Calculated properties

[HSE06 ΔSCF on r2SCAN+rVV10 geometries] a-SiO2 with OH coverage of 4.1 nm⁻², Hf atom (in C3H8HfN; bonded to N, and to 4 O of the surface) of the adsorbed product of the step O-H* + (O)2Hf(NEtMe)2* → (O)3Hf(NEtMe)* + HNEtMe (earlier: Hf(NEtMe)4 binds at O-H and loses NEtMe as HNEtMe, then the grafted group loses NEtMe as HNEtMe to another O-H), adsorbed at a surface density of 0.69 × 10¹⁴ per cm² (remark: its lab check passed, but had no case like this; one small patch, and a learned potential made the glass; the surface is metastable, as it has a lower form; its calibration, in a metal, may not carry over; the product may have lower forms; less sure for a transition metal in a compound): BE(Hf 4f7/2) relative to E_vac of the surface prior to adsorption (single-line experimental calibration) = 22.47 eV
[DFT (r2SCAN)] a-InGaZnO4, O atom (bonded to 1 In, 1 Ga and 1 Zn; to 1 In, 1 Ga and 2 Zn without the defect; 3.29 Å from the defect) at interstitial H (charge +1; as a hydroxyl; nearest metals Ga at 2.4 Å, Zn at 2.4 Å, Zn at 2.5 Å, Zn at 2.8 Å and Ga at 2.9 Å) (remark: such values missed their lab check; a learned potential made the glass): ¹⁷O quadrupole coupling C_Q (eQV_zz/h) = 5.43 MHz, asymmetry ηQ of the quadrupole coupling tensor = 0.36
[DFT (r2SCAN)] baddeleyite-type HfO2, hafnium-site sodium, spin magnetic moments of 3 and 2 μB in charge states +2 and +1, respectively (remark: the spin is unsure; the same atoms are lower as another defect; one charge would lose its carrier to a band; such energies were too low in their lab check): vertical emission energy for radiative electron capture at charge state +2 = 3.87 eV
[RPBE ΔSCF on r2SCAN+rVV10 geometries] clean Ru(0001) surface, N atom (bonded to 2 C and Hf) of intact adsorbed Hf(NEtMe)4, adsorbed at a surface density of 0.63 × 10¹⁴ per cm² (remark: not checked against measurements; the hole is probably overscreened in this small cell; a charge-transfer final state, so the main line may lie higher): core-level N 1s binding-energy shift (relative to N bonded to 2 C and Hf in gaseous Hf(NEtMe)4, after adding the adsorbate-free surface's work function) = 0.05 eV